compound  symmetry  case  method  remark  highest zone-center phonon frequency [cm⁻¹]
carbon diselenide  P4₂/mnm  at 1 GPa  r2SCAN+D3(BJ)  without LO-TO splitting  1302
Pd₆Si (palladium silicide)  P4/mmm  -  PET-OMat-S (machine-learned potential)  without LO-TO splitting  348
intermetallic PuRu  Pm-3m  +1.6% uniaxial strain along [110]  PET-OMat-S (machine-learned potential)  without LO-TO splitting  119
CaMnO3  Cmcm  -  DFT-PBEsol  without LO-TO splitting  859
intermetallic Cr₄Mo  R-3m  -  DFT-PBEsol  without LO-TO splitting  306
NaSc₂AsO₆  R3  -  DFT-PBEsol  without LO-TO splitting  701
Pt₂Hg₃Se₂Te₃  C2/m  -  PET-OMat-S (machine-learned potential)  without LO-TO splitting  163
Rb₃BiAs₆Se₁₂  P-3  -  PET-OMat-S (machine-learned potential)  without LO-TO splitting  272
C₄H₃N₃  Pc  at 6 GPa  rVV10  without LO-TO splitting  3230
CoPt3  P4/mmm  -  PET-OMat-S (machine-learned potential)  without LO-TO splitting  232
intermetallic CrFe₅Tl₂  I4/mmm  -  DFT (r2SCAN)  doubtful; without LO-TO splitting  261
B2PAs  P3m1  +1.2% biaxial strain in the (0001) plane  DFT-PBEsol  without LO-TO splitting  754